First-principles data

compound & system & method & remark & result \\
\hline
Al_Si defect near the interface of SiO$_2$ with the polar faces of Al$_{0.25}$Ga$_{0.75}$N & 5.7 Å into amorphous SiO$_2$ from interface 2 (N face, (000$\bar{1}$), of Al$_{0.25}$Ga$_{0.75}$N), site bonded to 4 O & HSE06 hybrid DFT & one site in one model; this method missed its lab check & trap energy E$_T$ − E$_V$ for the 0/-1 transition, with respect to the Al$_{0.25}$Ga$_{0.75}$N valence band 0.68 eV; E$_c$ − E(0/-1), Al$_{0.25}$Ga$_{0.75}$N 3.04 eV; (0/-1) charge transition level above the VBM of amorphous SiO$_2$ 1.51 eV; (0/-1) charge transition level below the CBM of amorphous SiO$_2$ 5.96 eV \\
V_Al near the Si$_3$N$_4$/Al$_{0.25}$Ga$_{0.75}$N interface on the polar faces of Al$_{0.25}$Ga$_{0.75}$N & 1.4 Å inside Al$_{0.25}$Ga$_{0.75}$N from its N-polar (000$\bar{1}$) interface with Si$_3$N$_4$ (interface 2), bonded to 4 N & HSE06 hybrid DFT & one site in one model; a metastable level; includes a wider rearrangement of the stack; this method missed its lab check & trap energy E$_T$ − E$_V$ for the +3/+2 transition, with respect to the Al$_{0.25}$Ga$_{0.75}$N valence band 1.35 eV; E$_c$ − E(+3/+2), Al$_{0.25}$Ga$_{0.75}$N 2.37 eV; (+3/+2) charge transition level above the VBM of amorphous Si$_3$N$_4$ 0.88 eV; (+3/+2) charge transition level below the CBM of amorphous Si$_3$N$_4$ 3.57 eV; trap energy E$_T$ − E$_V$ for the +2/+1 transition, with respect to the Al$_{0.25}$Ga$_{0.75}$N valence band 1.23 eV; E$_c$ − E(+2/+1), Al$_{0.25}$Ga$_{0.75}$N 2.49 eV \\
an N vacancy near the interface of Al2O3 on Al0.25Ga0.75N(0001) & 1.5 Å into the Al0.25Ga0.75N from interface 1, the Ga face, (0001), of Al0.25Ga0.75N against Al2O3 & r2SCAN meta-GGA & one site in one model; a metastable level in HSE06; the defect moves or rebonds away from this site; includes a wider rearrangement of the stack; an unsure charge correction; the same calculation in HSE06 missed its lab check & trap energy E$_T$ − E$_V$ for the +3/+2 transition, with respect to the Al$_{0.25}$Ga$_{0.75}$N valence band 2.44 eV; trap energy E$_T$ − E$_V$ for the +2/+1 transition, with respect to the Al$_{0.25}$Ga$_{0.75}$N valence band 1.06 eV \\